According to r2SCAN, orthorhombic Pr₄O₄(PO₄)Cl (space group Pmn2₁, orthorhombic) has a mean on-site force constant Φii of Pr of 225 N/m, a mean on-site force constant Φii of P of 992 N/m, a mean on-site force constant Φii of O of 241 N/m and a mean on-site force constant Φii of Cl of 30 N/m.

At the r2SCAN level, B2 CoAl (space group Pm-3m) shows a mean on-site force constant Φii of Co of 200 N/m and a mean on-site force constant Φii of Al of 185 N/m.

According to r2SCAN, half-Heusler TiCoAs (space group F4̄3m, cubic) has a mean on-site force constant Φii of Ti of 200 N/m, a mean on-site force constant Φii of Co of 211 N/m and a mean on-site force constant Φii of As of 206 N/m.

According to r2SCAN, orthorhombic BaCaTi₂O₆ (space group Amm2, orthorhombic) has a mean on-site force constant Φii of Ba of 141 N/m, a mean on-site force constant Φii of Ca of 95 N/m, a mean on-site force constant Φii of Ti of 407 N/m and a mean on-site force constant Φii of O of 185 N/m.

At the r2SCAN level, orthorhombic CaMg₂WN₄ (space group Pmn2₁, orthorhombic) shows a mean on-site force constant Φii of Ca of 142 N/m, a mean on-site force constant Φii of Mg of 158 N/m, a mean on-site force constant Φii of W of 815 N/m and a mean on-site force constant Φii of N of 276 N/m.

At the r²SCAN+rVV10 level, monoclinic UO₂(O₂)·4H₂O (space group C2/c, monoclinic) shows a mean on-site force constant Φii of U of 784 N/m, a mean on-site force constant Φii of O of 392 N/m and a mean on-site force constant Φii of H of 248 N/m.

At the r²SCAN+rVV10 level, orthorhombic K₂AgCaBr₅ (space group Cmc2₁, orthorhombic) shows a mean on-site force constant Φii of K of 27 N/m, a mean on-site force constant Φii of Ag of 48 N/m, a mean on-site force constant Φii of Ca of 78 N/m and a mean on-site force constant Φii of Br of 49 N/m.

At the r2SCAN level, monoclinic Ca₃CuIrO₆ (space group C2/c, monoclinic) shows a mean on-site force constant Φii of Ca of 111 N/m, a mean on-site force constant Φii of Cu of 213 N/m, a mean on-site force constant Φii of Ir of 652 N/m and a mean on-site force constant Φii of O of 174 N/m.

According to r²SCAN+rVV10, tetragonal Ag₂CdGeTe₄ (space group I4̄, tetragonal) has a mean on-site force constant Φii of Ag of 52 N/m, a mean on-site force constant Φii of Cd of 78 N/m, a mean on-site force constant Φii of Ge of 152 N/m and a mean on-site force constant Φii of Te of 110 N/m.

According to r²SCAN+U, orthorhombic CaNi(AsO₄)(OH) (space group P2₁2₁2₁, orthorhombic) has a mean on-site force constant Φii of Ca of 111 N/m, a mean on-site force constant Φii of Ni of 231 N/m, a mean on-site force constant Φii of H of 263 N/m, a mean on-site force constant Φii of As of 767 N/m and a mean on-site force constant Φii of O of 282 N/m.

At the r2SCAN level, Ca2AgCuF8 (space group P-1) shows a mean on-site force constant Φii of Ag of 230 N/m, a mean on-site force constant Φii of Ca of 128 N/m, a mean on-site force constant Φii of Cu of 249 N/m and a mean on-site force constant Φii of F of 102 N/m.

At the r2SCAN level, tetragonal Ca₅Ga₃ (space group I4/mcm, tetragonal) shows a mean on-site force constant Φii of Ca of 48 N/m and a mean on-site force constant Φii of Ga of 57 N/m.

At the r²SCAN+rVV10 level, monoclinic TaSe₃ (tantalum triselenide) (space group P2₁/m, monoclinic) shows a mean on-site force constant Φii of Ta of 249 N/m and a mean on-site force constant Φii of Se of 146 N/m.

According to r²SCAN+rVV10, BN (space group P-6m2) has a mean on-site force constant Φii of B of 633 N/m and a mean on-site force constant Φii of N of 656 N/m.

At the r2SCAN level, 6H-zinc selenide shows a mean on-site force constant Φii of Zn of 99 N/m and a mean on-site force constant Φii of Se of 140 N/m.

At the r2SCAN level, rhombohedral MgPt(BO₃)₂ (space group R3̄, rhombohedral) shows a mean on-site force constant Φii of Mg of 149 N/m, a mean on-site force constant Φii of Pt of 725 N/m, a mean on-site force constant Φii of B of 620 N/m and a mean on-site force constant Φii of O of 376 N/m.

At the r2SCAN level, triclinic Al₂CrS₄ (space group P1̄, triclinic) shows a mean on-site force constant Φii of Al of 141 N/m, a mean on-site force constant Φii of Cr of 104 N/m and a mean on-site force constant Φii of S of 146 N/m.

At the r2SCAN level, monazite-type BiPO4 (space group P21/c) shows a mean on-site force constant Φii of Bi of 149 N/m, a mean on-site force constant Φii of P of 954 N/m and a mean on-site force constant Φii of O of 311 N/m.

At the r²SCAN+rVV10 level, monoclinic C₆H₆Li₂O₆ (space group C2/m, monoclinic) shows a mean on-site force constant Φii of Li of 75 N/m, a mean on-site force constant Φii of H of 248 N/m, a mean on-site force constant Φii of C of 788 N/m and a mean on-site force constant Φii of O of 461 N/m.

According to r2SCAN, orthorhombic K₂BiF₅ (potassium pentafluorobismuthate(III)) (space group Pnma, orthorhombic) has a mean on-site force constant Φii of K of 44 N/m, a mean on-site force constant Φii of Bi of 247 N/m and a mean on-site force constant Φii of F of 68 N/m.

According to r2SCAN, monoclinic Mn₂TiS₄ (space group C2/m, monoclinic) has a mean on-site force constant Φii of Mn of 85 N/m, a mean on-site force constant Φii of Ti of 116 N/m and a mean on-site force constant Φii of S of 114 N/m.

At the r²SCAN+rVV10 level, orthorhombic CrAsSe₃ (space group Pnma, orthorhombic) shows a mean on-site force constant Φii of Cr of 174 N/m, a mean on-site force constant Φii of As of 115 N/m and a mean on-site force constant Φii of Se of 120 N/m.

According to r2SCAN, apatite-type Ba₅Os₃O₁₅Cl has a mean on-site force constant Φii of Ba of 89 N/m, a mean on-site force constant Φii of Os of 1033 N/m, a mean on-site force constant Φii of Cl of 25 N/m and a mean on-site force constant Φii of O of 235 N/m.

At the r²SCAN+U level, rhombohedral Zn₂Al₃CrO₈ (space group R3̄m, rhombohedral) shows a mean on-site force constant Φii of Zn of 190 N/m, a mean on-site force constant Φii of Al of 323 N/m, a mean on-site force constant Φii of Cr of 438 N/m and a mean on-site force constant Φii of O of 273 N/m.